DFT results

With r²SCAN+rVV10, we obtain for CeInTe₂ (R3̄m) a mean Bader basin volume (Ce) of 23.2 Å³, a mean Bader basin volume (In) of 30.5 Å³ and a mean Bader basin volume (Te) of 44.8 Å³.